Q: What does SOGGA give for NaSnCl3 (Pm) (on the lattice of CuSnCl3)?
A: The calculated band gap is 2.60 eV.

Task: estimate the HSE result for Yb2O2S (P-3m1, No. 164) (at a pressure of 12 GPa).
Answer: change in volume -7.108 %